Calculated properties

Fe2S4V (Cm) by PET-OMat-S (machine-learned potential) → mixing energy relative to V3S4 and Fe3S4 in the C2/m structure -22.93 meV/atom